At the HSE06 on r2SCAN geometries level, a Ga atom (bonded to 4 O; 3.08 Å from the defect) at an O vacancy holding one H (charge +1; as H on metal; the missing O was bonded to 2 Ga and 1 Zn; nearest metals Ga at 1.9 Å, Zn at 2.7 Å, Ga at 3.1 Å, Zn at 3.2 Å and Ga at 3.3 Å) in low-density amorphous structure of InGaZnO4 at 5.24 grams per cubic centimetre (remark: such values missed their lab check; a learned potential made the glass) shows a nuclear quadrupole coupling constant C_Q of ⁷¹Ga of -21.7 MHz.